Within r²SCAN, Zr2TiO6 [P42/mnm] is found to have a maximum polar-mode LO frequency ωLO of 761 cm^-1.
Eu2MgIrO6 [P21/c] was studied in PBEsol+U, where its strongest IR peak position equals 439 cm^-1, its infrared intensity IIR of the strongest IR-active phonon equals 973 km/mol, its sum of IR intensities equals 7937 km/mol and its maximum polar-mode LO frequency ωLO equals 654 cm^-1.
Within r²SCAN+U and HSE06, CrVF5 [C2/c] is found to have a high-frequency dielectric constant of 2.44, a vibrational part of the static dielectric constant of 4.18, an index of refraction (n) of 1.56, a birefringence δ of 0.084, an optical reflectivity at photon energies below Eg of 0.048 and an electronic polarizability volume of 7.08 Å³ per formula unit.
Within r²SCAN, Ba2Zn2AsPO [Cm] (at 300 K) is found to have a phonon frequency below which 50% of the heat is carried for a grain size of 100 nm of 51 cm^-1 and a phonon frequency below which 90% of the heat is carried for a grain size of 100 nm of 111 cm^-1.
Within r²SCAN, CaMg3O4 [Pmmm] is found to have a strongest IR peak position of 230 cm^-1, an infrared intensity IIR of the strongest IR-active phonon of 1238 km/mol, a sum of IR intensities of 5141 km/mol and a maximum polar-mode LO frequency ωLO of 701 cm^-1.
Holes in LuAuSi [P-6m2] was studied in r²SCAN with spin–orbit coupling (remark: The undoped crystal's own electrons and holes change the coefficient by 10 μV/K or more up to 10²⁰ per cm³ at 300 K, up to 10²⁰ at 600 K and up to 10²¹ at 900 K, and the second set's often at heavier doping and lower temperature too. Those values, of which some even have their sign reversed, hang on the overlap, and on giving electrons and holes the same relaxation time. r2SCAN can close a real gap. HSE06 gives these bands no gap), where its (S²σ/τ)_max at T = 300 K equals 0.0014 ×10¹⁰ W/(m K² s), its (S²σ/τ)_max at T = 600 K equals 0.25 ×10¹⁰ W/(m K² s) and its (S²σ/τ)_max at T = 900 K equals 1.2 ×10¹⁰ W/(m K² s).
CuCoO3 [R-3] was studied in r²SCAN+U and HSE06, where its high-frequency dielectric constant equals 11.2, its vibrational part of the static dielectric constant equals 2.65, its index of refraction (n) equals 3.35, its birefringence δ equals 0.041, its optical reflectivity at photon energies below Eg equals 0.292 and its electronic polarizability volume equals 8.28 Å³ per formula unit.
Na4MgSi2Se6 [C2] was studied in r²SCAN, where its powder d_eff equals 1.44 pm/V, its d_max for E(2ω) ∥ E(ω) equals 3.03 pm/V and its Miller coefficient equals 0.029 pm/V.
Within r²SCAN+U, Sc2CrVO6 [R3] is found to have a √⟨u²⟩ per Cartesian component for Sc at 298 K of 0.065 Å, a √⟨u²⟩ per Cartesian component for Cr at 298 K of 0.057 Å, a √⟨u²⟩ per Cartesian component for V at 298 K of 0.058 Å and a √⟨u²⟩ per Cartesian component for O at 298 K of 0.071 Å.
The O 1s core level of rutile molybdenum dioxide [P42/mnm] (reference: IrO2, in space group 136) was studied in r²SCAN, where its core-level binding energy referenced to the Fermi level equals 529.84 eV, its core-level binding energy shift equals -0.16 eV, its core-level binding energy shift due to initial-state effects equals -0.49 eV and its screening contribution to ΔEB equals 0.33 eV.
calcium orthovanadate [C2/m] was studied in r²SCAN (remark: has imaginary modes), where its high-frequency dielectric constant equals 3.69, its index of refraction (n) equals 1.92, its birefringence δ equals 0.062, its optical reflectivity at photon energies below Eg equals 0.099, its electronic polarizability volume equals 19.0 Å³ per formula unit and its maximum polar-mode LO frequency ωLO equals 1011 cm^-1. As measured, Ca3V2O8 (R3c) has a refractive index of 1.89 (single crystal, about 2% Nd).
Within HSE06 with spin–orbit coupling, n-type conduction in scheelite calcium tungstate is found to have a (S²σ/τ)_max at T = 300 K of 7.8 ×10¹⁰ W/(m K² s), a (S²σ/τ)_max at T = 600 K of 16 ×10¹⁰ W/(m K² s) and a (S²σ/τ)_max at T = 900 K of 18 ×10¹⁰ W/(m K² s).
Within r²SCAN, Zr2Fe3Si [P63/mmc] is found to have a dω/dP of the highest-frequency phonon of 4.8 cm-1/GPa, a −∂ln ν/∂ln V for the topmost phonon mode of 1.92, a lowest Grüneisen parameter among modes from 50 cm-1 upward of 0.84 and a K of 145 GPa.
Na14Mn2O9 [P-3] (at 300 K) was studied in r²SCAN+U, where its phonon frequency below which 50% of the heat is carried for a grain size of 100 nm equals 68 cm^-1 and its phonon frequency below which 90% of the heat is carried for a grain size of 100 nm equals 176 cm^-1.
IrSF [P3m1] was studied in r²SCAN+rVV10 (remark: without LO-TO splitting), where its highest-frequency Γ mode without LO–TO splitting equals 473 cm^-1.
Sr2CaAsN [Imma] was studied in r²SCAN+rVV10, where its distance to the convex hull equals 16 meV atom⁻¹, its cohesive energy equals 3.98 eV per atom and its ρ equals 4.16 g/cm^3.